GGA-PBEsol run on TaSe2 (space group P42/mnm) finished: DOS within ~0.2 eV of E_F = 0.508 states/eV per atom
GGA-PBEsol run on monoclinic nickel tungsten oxide, ↑↑↓↓ spin order finished: avg. NN distance r_NN = 1.878 Å
DD-RSH-CAM run on carbon dioxide (CO₂) (space group Pbcn) finished: computed band gap = 12.40 eV
DFT-LDA run on NiCu (space group P3m1), at 2 GPa finished: net magnetic moment μ = 0.18 μ_B/atom
PBE+U run on GdPd₂Sn₃ (space group Pbcm) finished: cell length a = 13.99 Å, b = 6.292 Å, c = 6.149 Å
rigid-ion Morse (force field) run on Zn2GeO4 (space group I-42d) finished: Voigt–Reuss–Hill shear modulus = 39.83 GPa, E_Hill = 108.4 GPa, elastic stiffness coefficient c11 = 150.2 GPa, elastic stiffness coefficient c12 = 101.2 GPa, elastic stiffness coefficient c13 = 128.0 GPa, elastic stiffness coefficient c33 = 186.1 GPa
OFR2 run on CoPt₂Pd (space group P4/mmm) finished: DOS within ~0.2 eV of E_F = 1.048 states/eV per atom, Fermi-surface average of v_F = 3.958 10⁵ m/s, spin polarization around the Fermi energy = -27.43 %, maximum local spin moment = 2.042 μB
GGA-PBEsol run on Mn₃CdO₄ (space group Pmmm) (remark: not the ground state) finished: ΔH_f = -1.15 eV/atom
HSE06 hybrid DFT run on SrSn₅Te₆ (space group C2/m) finished: cell length a = 7.873 Å, b = 13.64 Å, c = 7.870 Å, mass per unit volume = 6.029 g/cc, avg. NN distance r_NN = 3.172 Å, lattice parameter β (conventional cell) = 109.5 degrees
r2SCAN meta-GGA run on Ti₃TaCd₂C₂ (space group P3m1), constrained to the Ti₃TaIn₂C₂ lattice finished: elastic stiffness coefficient c33 = 241.5 GPa, elastic stiffness coefficient c44 = 60.30 GPa, Hill-averaged Poisson ratio = 0.248, longitudinal acoustic velocity (polycrystalline average) = 5.568 km s⁻¹, shear sound speed (polycrystalline) = 3.223 km s⁻¹, θ_D from the mean sound velocity = 431.0 K
WC run on Nb₄Mo₃Ru (space group Pmmm), +2% biaxial strain parallel to (001) finished: DOS within ~0.2 eV of E_F = 0.611 states/eV per atom
GGA-PBEsol run on ScNiPd₃In (space group R3m) finished: ΔH_f = -0.54 eV/atom
GGA-PBEsol run on cubic CaVO₃, constrained to the SrVO₃ lattice finished: DOS within ~0.2 eV of E_F = 0.330 states/eV per atom, spin polarization around the Fermi energy = 12.21 %
r2SCAN meta-GGA run on Y5Mn3Sb8 (space group R-3m) finished: net magnetic moment μ = 0.78 μ_B/atom
B3LYP run on Cs₂InBiI₆ (space group R3), [11̄00]–[0001] shear strain: +2.25% (remark: doubtful: the cells may differ in a second way, such as a distortion that only some of them made, so their differences needn't come from the stated change) finished: computed lowest direct bandgap = 1.248 eV
optB88-vdW run on MgHfTe2 (space group P63/mmc) finished: cell volume per atom = 25.6 Å³/atom
GGA-PBEsol run on Hf2FeCd (space group P4/mmm) finished: mass per unit volume = 12.33 g/cc
GGA-PBEsol run on Cd₂AlIn₃Se₈ (space group R3̄m) finished: ΔH_f = -0.58 eV/atom
GGA-PBEsol run on ordered Sn₃.₅Si₀.₅Pb₃ (space group R3m) finished: ΔH_f = 0.21 eV/atom
r2SCAN meta-GGA run on Ir₂Pd₂CoNi₃Si₄ (space group Pmm2) finished: cell volume per atom = 12.3 Å³/atom
rVV10 run on VTiMoS6 (space group P3m1) finished: spin polarization around the Fermi energy = -32.62 %, maximum local spin moment = 0.822 μB
GGA-PBEsol run on RhBiSe (space group P2₁3) finished: median photon energy hν for optical transitions = 1.768 eV
r2SCAN+rVV10 run on GeSn2Zn3O6 (space group P4mm) finished: cell volume per atom = 14.6 Å³/atom
GGA-PBEsol run on Rb₂Ag₂HfS₄ (space group C222) finished: B_0 = 27 GPa